{"compound": "bare rutile TiO2(110)", "system": "ordered monolayer of the carboxylic acid C7H6O2 (R-COOH → RCOO* + H*, R = phenyl, H* on a surface anion), 2.61 molecules per nm², 1 per cell", "method": "r²SCAN+rVV10 on rev-vdW-DF2 geometries", "remark": "not checked against measurements; sensitive to the slab's thickness", "average reaction energy per adsorbate (uncoated surface and gas as reference, negative = favourable) [eV]": -2.20}
{"compound": "clean AlN(101̄0) surface", "system": "ordered monolayer of the amine C18H39N (R-NH2 → RNH2*, R = octadecyl), grafting density 4.32 molecules/nm², 2 per simulation cell", "method": "rev-vdW-DF2", "remark": "not checked against measurements; protons moved, so the layer isn't quite the equation's product", "average reaction energy per adsorbate (uncoated surface and gas as reference, negative = favourable) [eV]": -3.85, "energy change per unit area on reaction of the gas with the uncoated surface (negative if energy is released) [eV/nm²]": -16.6}
{"compound": "clean NiAl(110) surface", "system": "ordered monolayer of the carboxylic acid C13H23F3O2 (R-COOH → RCOO* + ½ H2, R = 12,12,12-trifluorododecyl), grafting density 2.89 molecules/nm², 1 per simulation cell", "method": "r²SCAN+rVV10 on rev-vdW-DF2 geometries", "remark": "not checked against measurements", "average reaction energy per adsorbate (uncoated surface and gas as reference, negative = favourable) [eV]": -2.47, "work function Φ of the uncoated substrate [eV]": 4.88}
{"compound": "rutile SnO₂, clean (110) surface", "system": "ordered monolayer of the carboxylic acid C5H10O2 (R-COOH → RCOO* + H*, R = butyl, H* on a surface anion), grafting density 4.66 molecules/nm², 2 per simulation cell", "method": "optB88-vdW on rev-vdW-DF2 geometries", "remark": "not checked against measurements; sensitive to the slab's thickness; not every molecule is bonded to the surface; protons moved, so the layer isn't quite the equation's product", "average reaction energy per adsorbate (uncoated surface and gas as reference, negative = favourable) [eV]": -2.30}